{"formula": "4H-SiC", "case": "nitrogen on the carbon site adjacent to sulfur on the carbon site (N_C–S_C), 4H polytype, charge 0, spin 1/2, on the hexagonal site of C and the quasi-cubic site of C, about Cs symmetry", "xc": "PBEsol on HSE06 geometries", "remark": "probably depends on the cell's size", "net unpaired spin on all carbon atoms combined [electrons]": 0.32, "net unpaired spin on all nitrogen atoms combined [electrons]": 0.00, "net unpaired spin on all sulfur atoms combined [electrons]": 0.02, "net unpaired spin on all silicon atoms combined [electrons]": 0.66}
{"formula": "HfZrO4", "sg": "No. 7", "case": "carbon on the oxygen site adjacent to tungsten on the hafnium site (C_O–W_Hf), polar orthorhombic phase, Hf and Zr in alternate (001) planes, charge +1, spin 1/2, on the O site with 2 Hf and 1 Zr at a mean 2.11 Å, about C1 symmetry", "xc": "DFT-HSE06", "remark": "this charge is never the stable one", "net unpaired spin on all carbon atoms combined [electrons]": 0.53, "net unpaired spin on all hafnium atoms combined [electrons]": 0.00, "net unpaired spin on all oxygen atoms combined [electrons]": 0.28, "net unpaired spin on all tungsten atoms combined [electrons]": 0.20, "net unpaired spin on all zirconium atoms combined [electrons]": 0.00}